We ran r2SCAN+rVV10 on a free-standing (111) film of 5 cation layers cut from polar orthorhombic (Pca21) ZrO2 (polar axis c, with 5 H2O taken up on each face per 46 Å² cell) (remark: not checked against measurements) and found that its mean Bader charge of the cations in cation layer 1 from the face the polarization points toward is 2.68 e, its mean Bader charge of the cations in cation layer 2 from the face the polarization points toward is 2.68 e, its mean Bader charge of the cations in cation layer 3 from the face the polarization points toward is 2.68 e, its mean Bader charge of the cations in cation layer 4 from the face the polarization points toward is 2.68 e and its mean Bader charge of the cations in cation layer 5 from the face the polarization points toward is 2.69 e. When a free-standing HfO2 slab (parent phase: polar orthorhombic Pca21, orientation: (001), cation layers: 3) (polar axis along c, clean surfaces) is calculated with r2SCAN+rVV10 (remark: not checked against measurements; it may have no barrier to the lower form; only metastable), the mean Bader charge of the cations in cation layer 1 from the face the polarization points toward is 2.57 e, the mean Bader charge of the cations in cation layer 2 from the face the polarization points toward is 2.65 e and the mean Bader charge of the cations in cation layer 3 from the face the polarization points toward is 2.59 e. When a free-standing Hf0.5Zr0.5O2 slab (parent phase: polar orthorhombic Pca21, orientation: (011), cation layers: 8) (polar axis c, Hf and Zr in alternate planes, with 1 × (O replaced by NH) on each face per 37 Å² cell, faces named by its polarization as cut) is calculated with r2SCAN+rVV10 (remark: not checked against measurements; the film left that phase as it relaxed, and what it became depends on the search), the mean Bader charge of the cations in cation layer 1 from the face the polarization points toward is 2.59 e, the mean Bader charge of the cations in cation layer 2 from the face the polarization points toward is 2.62 e, the mean Bader charge of the cations in cation layer 3 from the face the polarization points toward is 2.65 e, the mean Bader charge of the cations in cation layer 4 from the face the polarization points toward is 2.66 e, the mean Bader charge of the cations in cation layer 5 from the face the polarization points toward is 2.66 e and the mean Bader charge of the cations in cation layer 6 from the face the polarization points toward is 2.65 e. When a β-Ga2O3(-201) slab in vacuum (6 cation layers, bulk space group C2/m) (hkl for a 12.2 × 3.0 × 5.8 Å cell, 2×1 in-plane cell, +2 NH3 per face per 45 Å²) is calculated with r2SCAN+rVV10 (remark: not checked against measurements), the average Bader charge on the cations of cation plane 1, counting inwards from the surface (mean of the two sides) is 1.93 e, the average Bader charge on the cations of cation plane 2, counting inwards from the surface (mean of the two sides) is 1.95 e and the average Bader charge on the cations of cation plane 3, counting inwards from the surface (mean of the two sides) is 1.95 e.